| Compound | Symmetry | System | Functional | Al Bader charge q (ground state) [e] | Change in Al Bader charge relative to the perfect crystal [e] |
|---|---|---|---|---|---|
| α-Al2O3 | R-3c | germanium incorporated on the aluminum sublattice (Ge(Al)), charge -1, atom: Al with 6 O at 1.90 to 1.93 Å, 2.8 Å from the defect | r2SCAN meta-GGA | 2.53 | 0.01 |